DFT results

Q: What does r2SCAN ΔSCF give for Al-site Ca neighboring O-site C in α-alumina (R3̄c, No. 167) (charge +1, atom: Ca with 5 O at 2.11 to 2.54 Å and 1 C at 2.46 Å, part of the defect) (remark: such values missed their lab check, which had only other elements)?
A: The core-level Ca 2p binding-energy shift (relative to Ca on Al's site at charge -1) is 1.78 eV, the initial-state part of the Ca 2p shift (relative to Ca on Al's site at charge -1) is 2.01 eV and the final-state (screening) part of the Ca 2p shift (relative to Ca on Al's site at charge -1) is -0.23 eV.